DFT results

| Compound | Symmetry | System | Method | Remark | Result |
|---|---|---|---|---|---|
| Rb2PdSSe | Imm2 | (100) face, 5.6 Å film | mBEEF | doubtful: it includes the strain energy of another functional's geometry | surface energy 0.7 J/m^2 |
| Rb10CuAuO4Te2 | I4/mmm | - | r2SCAN | - | E_form -1.2 eV per atom |
| In2Ga2Al3Sb7 | Imm2 | neutral Ga-on-In antisite defect (Ga_{In}), 28-atom cell, from the pure elements | r2SCAN | - | ΔE_f 0.0 eV |
| Hf6PtSe2 | P-62m | (10-10) surface, 6.4 Å film | r2SCAN | - | surface energy 1.3 J/m^2 |